DFT-HSE06 run on monoclinic gallium oxide, Ca–F defect pair (Ca_Ga–F_O), charge +1, spin 1/2, on the O site with 3 Ga at a mean 1.91 Å and the Ga site with 6 O at a mean 2.00 Å, about C1 symmetry, nucleus: Ga with 6 O at 1.94 to 2.08 Å, 4.4 Å from the atom with the most spin (remark: the isotropic part lacks core polarization) finished: principal ⁶⁹Ga hyperfine value (smallest in size) = -8.19 MHz, principal ⁶⁹Ga hyperfine value (middle in size) = -10.4 MHz, principal ⁶⁹Ga hyperfine value (largest in size) = -10.7 MHz
DFT-HSE06 run on wurtzite gallium nitride, Ca–Si defect pair (Ca_Ga–Si_Ga), charge +1, spin 1/2, about C1 symmetry, nucleus: Ga with 4 N at 1.92 to 1.96 Å, 1.96 Å from the atom with the most spin (remark: the isotropic part lacks core polarization) finished: principal ⁶⁹Ga hyperfine value (smallest in size) = -95.5 MHz, principal ⁶⁹Ga hyperfine value (middle in size) = -98.9 MHz, principal ⁶⁹Ga hyperfine value (largest in size) = -101 MHz